Calculated properties

r2SCAN+rVV10 run on CrTaO4 [I41md] finished: lowest optical vibration at Γ = 111 cm⁻¹